Relaxed structures from a DFT study of O on Sb's site at the Ga core of the 30° Shockley partial in GaSb (F-43m)

They can include metastable forms and reference structures, such as a clean host or a free molecule. Learned potentials proposed many of the starting structures, and made any amorphous part.

The defect in the dipole's cell (Ga288OSb287, charge -1), relaxed in r2SCAN:
576
Lattice="23.1983 -21.2788 1.0439 21.9976 21.2788 -0.9209 0 0 17.3492" pbc="T T T"
Sb 13.506 10.198 -0.402
Ga 31.072 11.065 -0.312
Sb 18.602 6.637 -0.195
Sb 26.131 6.616 -0.169
Ga 21.113 7.51 -0.162
Ga 28.626 7.497 -0.228
Sb 21.081 10.164 -0.167
Sb 28.591 10.15 -0.225
Ga 16.035 11.047 -0.228
Ga 23.587 11.043 -0.165
Sb 16.072 13.708 -0.192
Ga 26.085 14.585 -0.156
Ga 18.672 3.985 -0.13
Sb 23.586 13.7 -0.12
Ga 18.588 14.587 -0.118
Sb 26.112 17.241 -0.073
Sb 18.667 17.247 -0.01
Ga 21.181 18.147 0.002
Sb 14.019 -0.482 0.146
Ga 16.463 0.452 0.052
Ga 14.036 -3.144 0.302
Ga 11.607 -6.827 0.502
Ga 34.278 -6.62 0.507
Sb 11.625 -4.214 0.511
Sb 34.317 -3.918 0.499
Sb 9.075 -7.582 0.644
Ga 6.601 -3.133 0.779
Sb 6.647 -0.456 0.937
Ga 36.83 -3.067 1.022
Ga 4.211 0.477 1.054
Sb 44.593 -0.463 1.196
Ga 42.117 0.444 1.264
Sb 4.565 3.118 1.308
Sb 36.96 -0.406 1.436
Ga 7.122 3.989 1.374
Sb 7.183 6.649 1.473
Ga 37.32 4.06 1.632
Sb 37.355 6.698 1.663
Ga 9.721 7.503 1.686
Sb 12.363 3.044 1.828
Sb 34.838 3.214 1.817
Ga 32.361 7.563 1.793
Sb 32.34 10.202 1.826
Ga 12.268 11.086 1.76
Ga 14.869 3.979 1.948
Sb 14.811 6.637 1.862
Sb 29.893 6.615 1.921
Sb 10.367 -0.674 2.006
Sb 27.476 3.067 2.04
Ga 29.962 3.952 1.971
Sb 22.373 6.622 2.015
Ga 17.33 7.513 1.965
Ga 24.874 7.5 2
Sb 17.31 10.17 1.951
Sb 24.839 10.154 1.999
Ga 19.823 11.047 2.004
Ga 27.336 11.036 1.951
Sb 27.326 13.687 1.992
Sb 32.542 -0.449 2.108
Ga 27.646 0.408 2.122
Sb 19.944 3.09 2.061
Ga 22.446 3.968 2.066
Sb 19.838 13.706 2.053
Ga 22.346 14.589 2.065
Ga 24.904 18.146 2.13
Sb 25.149 -0.468 2.182
Ga 20.101 0.441 2.228
Sb 22.4 17.247 2.164
Sb 22.809 -3.991 2.341
Ga 25.33 -3.121 2.317
Sb 17.613 -0.45 2.28
Ga 12.737 0.438 2.261
Sb 20.263 -18.168 2.393
Ga 22.766 -17.269 2.356
Sb 22.836 -14.613 2.431
Ga 25.348 -13.728 2.438
Sb 20.337 -7.523 2.449
Ga 22.843 -6.646 2.423
Sb 30.377 -3.998 2.435
Ga 17.757 -3.103 2.385
Ga 17.85 -13.707 2.498
Sb 17.855 -11.057 2.521
Sb 25.376 -11.07 2.465
Ga 20.355 -10.177 2.47
Ga 27.896 -10.192 2.504
Sb 27.897 -7.532 2.471
Ga 15.314 -6.662 2.533
Ga 30.425 -6.661 2.535
Sb 15.275 -4.008 2.478
Ga 32.876 -3.063 2.523
Ga 10.333 -3.263 2.618
Sb 32.947 -11.098 2.674
Ga 12.848 -10.22 2.662
Sb 12.834 -7.578 2.694
Ga 34.827 0.698 2.652
Sb 35.486 -7.516 2.759
Ga 7.82 -6.714 2.831
Sb 7.835 -4.072 2.895
Ga 38.016 -6.676 3.016
Ga 8.108 0.451 2.996
Sb 38.091 -4.014 3.161
Ga 40.627 -3.136 3.218
Sb 3.047 -0.464 3.228
Ga 0.574 0.45 3.298
Sb 40.895 -0.477 3.424
Ga 38.43 0.393 3.527
Sb 8.431 3.066 3.529
Sb 38.541 3.086 3.743
Ga 36.111 7.563 3.849
Ga 11 3.883 3.92
Sb 10.996 6.572 3.891
Ga 33.629 4.169 3.972
Sb 33.59 6.777 3.974
Ga 13.519 7.495 4.01
Sb 13.517 10.171 3.963
Ga 31.091 11.055 4.02
Sb 31.212 3.088 4.138
Sb 18.599 6.627 4.15
Ga 28.635 7.513 4.091
Sb 28.597 10.164 4.104
Ga 16.039 11.051 4.112
Sb 16.154 3.089 4.16
Sb 23.718 3.079 4.24
Ga 18.67 3.971 4.214
Ga 26.21 3.958 4.203
Sb 26.143 6.615 4.16
Ga 21.11 7.505 4.18
Sb 21.083 10.162 4.175
Ga 23.589 11.044 4.175
Sb 16.057 13.718 4.162
Sb 23.596 13.703 4.222
Ga 18.579 14.586 4.229
Ga 26.1 14.589 4.184
Ga 23.889 0.427 4.344
Ga 31.277 0.405 4.272
Sb 18.637 17.245 4.349
Sb 26.145 17.249 4.271
Sb 21.401 -0.455 4.379
Sb 28.811 -0.467 4.36
Ga 16.299 0.446 4.422
Ga 21.153 18.143 4.351
Sb 23.997 -18.165 4.518
Ga 26.52 -17.265 4.53
Sb 19.029 -3.993 4.545
Sb 26.552 -4.008 4.537
Ga 21.525 -3.108 4.496
Sb 13.796 -0.478 4.542
Ga 19.023 -17.273 4.58
Sb 19.085 -14.615 4.647
Sb 26.597 -14.609 4.612
Ga 21.585 -13.727 4.608
Sb 21.602 -11.07 4.635
Ga 24.11 -10.189 4.629
Sb 24.096 -7.533 4.604
Ga 26.612 -6.664 4.622
Ga 19.08 -6.646 4.617
Ga 14.014 -3.126 4.644
Ga 29.058 -3.113 4.556
Ga 29.123 -13.729 4.676
Sb 29.161 -11.065 4.693
Ga 16.605 -10.181 4.7
Sb 16.585 -7.532 4.686
Sb 14.118 -11.083 4.796
Ga 31.692 -10.19 4.82
Sb 31.703 -7.513 4.752
Ga 11.546 -6.651 4.849
Sb 34.258 -3.894 4.768
Ga 34.226 -6.587 4.887
Sb 11.524 -3.981 4.863
Sb 9.07 -7.576 4.981
Ga 6.658 -3.146 5.115
Sb 6.912 -0.481 5.215
Ga 34.901 0.699 5.165
Ga 36.818 -3.09 5.312
Ga 4.41 0.447 5.346
Sb 44.511 -0.466 5.568
Sb 4.591 3.105 5.637
Sb 37.179 -0.463 5.708
Ga 42.035 0.443 5.654
Ga 7.135 3.977 5.694
Sb 7.191 6.64 5.801
Ga 37.344 4.062 5.922
Sb 37.362 6.699 5.993
Ga 9.725 7.496 6.021
Sb 34.874 3.199 6.064
Ga 12.258 11.09 6.104
Sb 12.323 3.024 6.186
Sb 14.796 6.62 6.215
Ga 32.354 7.578 6.175
Sb 32.339 10.214 6.184
Ga 14.85 3.954 6.294
Ga 29.926 4.002 6.267
Sb 22.38 6.618 6.35
Sb 29.877 6.652 6.261
Ga 17.318 7.506 6.303
Ga 24.881 7.494 6.332
Sb 24.841 10.148 6.335
Sb 17.3 10.167 6.295
Ga 19.817 11.043 6.343
Ga 27.339 11.024 6.291
Sb 27.324 13.676 6.337
Sb 32.739 -0.382 6.382
Sb 19.955 3.086 6.398
Sb 27.454 3.085 6.385
Ga 22.456 3.964 6.404
Sb 19.828 13.703 6.397
Ga 22.339 14.588 6.4
Ga 20.133 0.437 6.527
Ga 27.57 0.43 6.513
Sb 22.382 17.246 6.506
Ga 24.895 18.149 6.461
Sb 17.651 -0.457 6.553
Sb 25.093 -0.464 6.553
Sb 20.246 -18.17 6.736
Ga 22.754 -17.271 6.7
Sb 22.757 -3.998 6.69
Ga 17.771 -3.109 6.71
Ga 25.252 -3.116 6.671
Sb 22.826 -14.614 6.771
Ga 17.855 -13.707 6.829
Ga 25.338 -13.723 6.779
Sb 25.37 -11.066 6.803
Ga 20.351 -10.18 6.808
Sb 20.326 -7.527 6.791
Sb 27.887 -7.529 6.812
Ga 22.829 -6.652 6.766
Sb 15.286 -4.011 6.798
Sb 30.364 -3.979 6.767
Ga 32.871 -3.021 6.824
Ga 12.571 0.421 6.761
Sb 17.853 -11.058 6.86
Ga 27.891 -10.191 6.852
Ga 15.324 -6.664 6.859
Ga 30.412 -6.65 6.895
Sb 32.943 -11.106 7.022
Ga 12.85 -10.221 6.964
Sb 12.84 -7.581 6.959
Sb 35.461 -7.51 7.113
Ga 10.306 -3.259 7.143
Ga 7.816 -6.727 7.176
Sb 7.816 -4.088 7.267
Ga 37.99 -6.669 7.376
Sb 38.022 -4 7.518
Sb 3.1 -0.46 7.491
Ga 7.935 0.476 7.502
Ga 40.566 -3.128 7.567
Ga 0.622 0.446 7.581
Sb 10.29 -0.668 7.753
Sb 40.764 -0.461 7.813
Ga 38.284 0.486 7.949
Sb 8.392 3.086 7.887
Sb 38.508 3.144 8.09
Sb 10.983 6.579 8.236
Ga 36.111 7.569 8.183
Ga 10.978 3.897 8.27
Ga 33.642 4.019 8.279
Sb 33.626 6.674 8.298
Ga 13.503 7.52 8.35
Sb 13.492 10.199 8.32
Sb 31.162 3.164 8.448
Ga 28.624 7.5 8.448
Ga 16.021 11.06 8.449
Ga 31.073 11.067 8.361
Ga 31.365 0.535 8.47
Sb 16.173 3.087 8.497
Ga 18.677 3.982 8.546
Sb 18.605 6.635 8.484
Sb 26.131 6.618 8.507
Ga 21.116 7.507 8.514
Sb 21.083 10.162 8.512
Sb 28.592 10.152 8.45
Ga 23.59 11.039 8.511
Sb 16.03 13.725 8.518
Ga 26.087 14.58 8.52
Sb 23.713 3.077 8.588
Ga 26.205 3.965 8.555
Sb 23.587 13.696 8.557
Ga 18.553 14.591 8.566
Sb 26.115 17.237 8.605
Sb 21.346 -0.457 8.738
Sb 28.9 -0.449 8.653
Ga 16.467 0.45 8.729
Ga 23.835 0.424 8.711
Sb 18.578 17.25 8.704
Ga 21.12 18.141 8.693
Sb 24.004 -18.171 8.849
Sb 14.022 -0.482 8.823
Ga 19.016 -17.272 8.925
Ga 26.525 -17.271 8.857
Sb 26.597 -14.616 8.941
Ga 21.577 -13.73 8.948
Sb 24.09 -7.535 8.941
Sb 19.014 -3.99 8.897
Sb 26.509 -4.006 8.861
Ga 21.511 -3.108 8.86
Ga 28.999 -3.107 8.856
Sb 19.076 -14.614 8.988
Ga 29.124 -13.743 9.009
Sb 21.597 -11.073 8.972
Sb 29.156 -11.078 9.032
Ga 16.596 -10.184 9.039
Ga 24.103 -10.192 8.968
Sb 16.57 -7.532 9.029
Ga 26.604 -6.666 8.966
Ga 19.067 -6.645 8.961
Ga 14.043 -3.144 8.976
Sb 14.097 -11.061 9.134
Sb 31.685 -7.517 9.099
Sb 34.261 -3.939 9.073
Ga 31.685 -10.194 9.169
Ga 11.61 -6.826 9.178
Sb 11.632 -4.213 9.185
Sb 9.078 -7.581 9.318
Ga 34.23 -6.651 9.296
Ga 6.604 -3.134 9.455
Sb 6.647 -0.456 9.614
Ga 36.772 -3.035 9.703
Ga 4.209 0.474 9.729
Sb 44.58 -0.471 9.873
Ga 42.104 0.43 9.945
Sb 4.563 3.114 9.985
Ga 7.119 3.987 10.049
Sb 36.959 -0.388 10.096
Sb 7.177 6.645 10.152
Ga 37.318 4.057 10.301
Sb 37.355 6.696 10.335
Ga 9.714 7.513 10.36
Ga 12.228 11.191 10.448
Sb 12.361 3.046 10.505
Sb 34.829 3.229 10.482
Sb 14.806 6.643 10.542
Ga 32.36 7.571 10.466
Sb 32.341 10.208 10.5
Ga 32.48 -2.919 10.634
Ga 14.867 3.984 10.623
Sb 29.889 6.633 10.608
Ga 17.325 7.522 10.636
Sb 17.299 10.18 10.627
Ga 27.339 11.032 10.629
Sb 10.368 -0.674 10.68
Sb 32.499 -0.318 10.728
Sb 19.946 3.088 10.739
Sb 27.467 3.082 10.727
Ga 22.448 3.966 10.746
Ga 29.949 3.976 10.671
Sb 22.375 6.62 10.692
Ga 24.876 7.499 10.679
Sb 24.841 10.152 10.675
Ga 19.816 11.05 10.676
Sb 19.825 13.709 10.727
Sb 27.33 13.684 10.668
Ga 22.336 14.588 10.737
Ga 27.626 0.427 10.819
Sb 22.387 17.246 10.832
Ga 24.895 18.146 10.798
Sb 25.137 -0.465 10.871
Ga 12.738 0.44 10.935
Ga 20.104 0.439 10.91
Ga 22.754 -17.278 11.032
Sb 22.789 -3.992 11.04
Ga 25.3 -3.117 11.048
Sb 17.615 -0.451 10.959
Sb 20.251 -18.179 11.069
Sb 22.824 -14.622 11.105
Ga 25.334 -13.74 11.114
Sb 25.356 -11.083 11.138
Ga 20.354 -10.179 11.146
Sb 20.334 -7.525 11.126
Ga 22.838 -6.648 11.107
Sb 30.199 -4.069 11.087
Ga 17.762 -3.104 11.065
Ga 17.85 -13.708 11.172
Sb 17.854 -11.058 11.196
Ga 27.869 -10.21 11.188
Sb 27.864 -7.551 11.15
Ga 15.317 -6.66 11.209
Sb 15.278 -4.007 11.155
Ga 12.85 -10.218 11.337
Ga 30.405 -6.752 11.292
Ga 10.337 -3.262 11.291
Ga 34.847 0.716 11.327
Sb 32.934 -11.095 11.374
Sb 12.836 -7.577 11.37
Ga 7.823 -6.716 11.506
Sb 35.325 -7.409 11.628
Sb 7.841 -4.073 11.568
Ga 37.887 -6.676 11.7
Ga 8.11 0.454 11.671
Sb 37.877 -4.002 11.932
Ga 40.473 -3.147 11.936
Sb 3.041 -0.464 11.903
Ga 0.563 0.442 11.974
Sb 40.877 -0.493 12.106
Ga 38.421 0.386 12.215
Sb 8.432 3.069 12.204
Sb 38.532 3.083 12.418
Ga 36.114 7.563 12.523
Ga 10.999 3.896 12.595
Ga 33.631 4.184 12.643
Sb 10.993 6.584 12.564
Sb 33.589 6.789 12.647
Sb 13.495 10.207 12.629
Ga 13.509 7.53 12.68
Ga 31.092 11.054 12.697
Sb 16.151 3.092 12.834
Sb 31.221 3.086 12.82
Sb 18.596 6.63 12.82
Sb 26.143 6.619 12.843
Ga 28.636 7.512 12.784
Sb 21.081 10.163 12.845
Sb 28.598 10.164 12.787
Ga 23.588 11.044 12.848
Ga 16.018 11.078 12.78
Sb 16.026 13.743 12.826
Sb 23.718 3.08 12.924
Ga 18.667 3.975 12.887
Ga 26.209 3.963 12.894
Ga 21.107 7.507 12.852
Sb 23.597 13.702 12.89
Ga 18.552 14.586 12.898
Ga 26.1 14.589 12.854
Sb 26.149 17.249 12.934
Sb 28.813 -0.477 13.038
Ga 23.891 0.429 13.036
Ga 31.272 0.398 12.965
Sb 18.616 17.246 13.007
Ga 21.136 18.144 13.011
Sb 21.402 -0.455 13.063
Ga 16.297 0.448 13.098
Sb 23.985 -18.176 13.193
Ga 26.505 -17.278 13.204
Sb 19.028 -3.993 13.231
Sb 26.594 -4.007 13.237
Ga 21.524 -3.108 13.196
Sb 13.794 -0.476 13.217
Ga 19.014 -17.275 13.255
Sb 19.082 -14.616 13.323
Sb 26.578 -14.628 13.287
Ga 21.582 -13.728 13.284
Sb 21.601 -11.069 13.312
Ga 24.109 -10.188 13.308
Sb 24.097 -7.531 13.285
Ga 26.615 -6.667 13.315
Ga 19.082 -6.646 13.297
Ga 14.013 -3.124 13.319
Ga 29.122 -3.114 13.319
Ga 29.097 -13.746 13.35
Sb 29.132 -11.096 13.364
Ga 16.608 -10.18 13.375
Sb 16.586 -7.531 13.363
Sb 31.85 -7.515 13.395
Sb 14.121 -11.083 13.471
Ga 31.63 -10.152 13.488
Ga 11.547 -6.651 13.524
Sb 11.524 -3.981 13.538
Ga 34.148 -5.631 13.602
Sb 9.071 -7.577 13.657
Ga 6.661 -3.145 13.783
Ga 34.915 0.748 13.836
Sb 6.913 -0.479 13.888
Ga 4.411 0.45 14.018
Ga 36.625 -3.073 14.193
Sb 44.5 -0.466 14.245
O 34.821 -3.558 14.277
Ga 42.022 0.442 14.332
Sb 4.593 3.107 14.308
Sb 37.163 -0.447 14.402
Ga 7.136 3.986 14.368
Sb 7.196 6.649 14.47
Ga 37.357 4.074 14.602
Sb 34.883 3.234 14.735
Sb 37.37 6.708 14.67
Ga 9.727 7.529 14.691
Ga 12.249 11.197 14.754
Sb 12.32 3.029 14.86
Sb 14.792 6.627 14.879
Sb 29.886 6.63 14.946
Ga 32.356 7.574 14.855
Sb 32.339 10.211 14.862
Sb 32.812 -0.421 15.009
Ga 14.845 3.962 14.966
Ga 29.947 3.973 14.968
Sb 22.376 6.621 15.025
Ga 17.314 7.512 14.972
Ga 24.878 7.498 15.01
Sb 17.297 10.172 14.953
Sb 24.839 10.151 15.01
Ga 19.815 11.043 15.012
Ga 27.337 11.029 14.968
Sb 27.322 13.679 15.011
Sb 19.95 3.089 15.073
Sb 27.465 3.077 15.066
Ga 22.451 3.968 15.081
Sb 19.834 13.702 15.053
Ga 22.343 14.589 15.067
Ga 24.906 18.152 15.121
Sb 17.648 -0.456 15.228
Sb 25.114 -0.47 15.235
Ga 20.129 0.44 15.204
Ga 27.595 0.422 15.204
Sb 22.398 17.247 15.154
Sb 20.241 -18.169 15.41
Ga 22.749 -17.269 15.373
Sb 22.826 -14.612 15.447
Ga 22.838 -6.648 15.448
Sb 22.789 -3.993 15.377
Sb 30.678 -3.974 15.375
Ga 17.763 -3.108 15.388
Ga 25.3 -3.124 15.374
Ga 33.426 -3.017 15.419
Ga 12.568 0.426 15.436
Ga 17.861 -13.699 15.505
Ga 25.337 -13.719 15.454
Sb 17.859 -11.051 15.536
Sb 25.375 -11.061 15.481
Ga 20.358 -10.175 15.487
Ga 27.895 -10.178 15.518
Sb 20.334 -7.522 15.47
Sb 27.928 -7.516 15.484
Ga 15.322 -6.665 15.534
Ga 30.473 -6.655 15.468
Sb 15.28 -4.012 15.475
Ga 12.85 -10.223 15.639
Sb 12.839 -7.583 15.635
Sb 35.427 -7.404 15.625
Sb 32.949 -11.075 15.665
Ga 7.815 -6.726 15.85
Ga 10.303 -3.258 15.817
Sb 7.813 -4.087 15.94
Ga 37.949 -6.68 16.06
Sb 38.087 -4.01 16.217
Ga 40.601 -3.119 16.243
Sb 3.102 -0.457 16.163
Ga 7.935 0.479 16.176
Ga 0.626 0.451 16.25
Sb 10.289 -0.666 16.427
Sb 40.758 -0.451 16.495
Ga 38.271 0.496 16.638
Sb 8.393 3.09 16.559
Sb 38.512 3.151 16.773
Ga 10.977 3.904 16.945
Sb 10.986 6.587 16.902
Ga 36.111 7.567 16.859
Ga 33.649 4.008 16.964
Sb 33.627 6.665 16.977
Ga 13.507 7.522 17.018
Sb 31.199 3.076 17.126
Ga 31.447 0.417 17.176
Sb 16.169 3.089 17.168
Ga 26.208 3.962 17.228
Sb 28.949 -0.486 17.319
Sb 23.714 3.077 17.26
Sb 21.349 -0.455 17.41
Ga 23.841 0.424 17.38
Sb 24.008 -18.165 17.519
Ga 26.529 -17.265 17.527
Sb 26.652 -3.996 17.522
Ga 21.512 -3.108 17.528
Ga 29.221 -3.145 17.48
Ga 19.019 -17.266 17.601
Sb 26.604 -14.609 17.613
Ga 21.582 -13.723 17.624
Ga 24.115 -10.182 17.644
Sb 24.115 -7.525 17.617
Ga 26.634 -6.653 17.625
Ga 19.066 -6.644 17.635
Sb 19.014 -3.989 17.568
Sb 19.081 -14.608 17.664
Ga 29.132 -13.732 17.677
Sb 21.607 -11.065 17.65
Sb 29.171 -11.066 17.698
Ga 16.595 -10.184 17.714
Sb 16.569 -7.532 17.704
Sb 31.722 -7.496 17.736
Sb 14.096 -11.063 17.809
Ga 31.699 -10.17 17.814
